DFT results

* hydrogen interstitial (H_i) in amorphous Sn-Zn oxide with Sn:Zn = 1:2, charge state q = -1, hydroxyl with r(O–Zn) = 1.92, 1.97 Å and r(H···O) = 1.52 Å to the next O: DFT-r2SCAN (remark: a learned potential made the glass; this method's wavenumbers just missed their lab check) harmonic O-H stretch wavenumber 2456 cm-1, O-H bond length 1.032 Å, Bader charge of H 0.62 e
* interstitial H in amorphous In-Ti oxide (In:Ti = 5:1), charge -1, as a hydroxyl whose O is bonded to In at 2.14 Å, In at 2.19 Å, In at 2.31 Å, with the next O 1.66 Å from H: DFT-r2SCAN (remark: a learned potential made the glass; this method's wavenumbers just missed their lab check) harmonic O-H stretch wavenumber 3082 cm-1, O-H bond length 0.997 Å, Bader charge of H 0.61 e